DFT results

At the ωB97M-V/SMD//B3LYP-D4 level, the first intermediate in the aqueous oxidation of the In-As bond of In(OH)2(H2O)-AsH2 (a cluster model of InAs) by H2O2 with H3O⁺ (3 further explicit waters, etchant at 1 mol/L, its parts already together, multistep oxidation; at this point: with the bond whole and no new group other than water on the metal after the oxidant has split) shows a WBI of the In–As bond to the leaving group of 0.49 and an IAO partial charge of the leaving arsenic atom of 0.76 e.